Calculated properties

Task: estimate the LDA result for Zr2N2S in P63/mmc (+0.75% shear strain between [1-100] and [11-20]).
Answer: mean NN distance 2.238 Å, smallest first-neighbour distance of nitrogen 2.106 Å and maximum distance from N to its first-shell neighbors 2.161 Å

Task: estimate the revTPSS result for monoclinic CoPd3SiGe3 in Pm (remark: doubtful: it includes the strain energy of another functional's geometry).
Answer: ΔH_f -0.5 eV atom⁻¹

Task: estimate the SevenNet-l3i5 (machine-learned potential) result for rhombohedral LiAgCl2 in R-3m (uniaxially strained by +1.6% along [1-100]) (remark: without LO-TO splitting).
Answer: top zone-centre optical mode 251 cm⁻¹

Q: What does PBEsol give for SnGeTe2 in R-3m (+2.4% biaxial strain in the (0001) plane)?
A: The unit cell dimension a is 4.411 Å, the length of lattice vector c is 20.69 Å, the crystallographic density D_x is 6.377 g cm⁻³, the mean NN distance is 3.042 Å, the smallest first-neighbour distance of tin is 3.148 Å and the maximum distance from Sn to its first-shell neighbors is 3.148 Å.

Task: estimate the PBE result for Ni3GeSi2 in Pmm2 (-1% biaxial strain in the (001) plane).
Answer: unit cell dimension a 3.141 Å, length of lattice vector b 3.226 Å, length of lattice vector c 14.36 Å, crystallographic density D_x 6.960 g cm⁻³, mean NN distance 2.359 Å and smallest first-neighbour distance of nickel 2.319 Å

Q: What does vdW-DF-C09 give for tetragonal Fe7CoPdNi5 in P4mm (biaxially strained by -1.5% in the (001) plane, cell otherwise fixed)?
A: The calculated band gap E_g is 0.0 eV.

Task: estimate the GFN1-xTB (tight binding) result for wurtzite InP in P63mc (+4.5% shear strain between [11-20] and [1-100]).
Answer: elastic strain energy 4.388 meV per atom and shear stress component 1.178 GPa

Q: What does WC give for Na3SI in Pm-3m?
A: The calculated band gap E_g is 2.4 eV.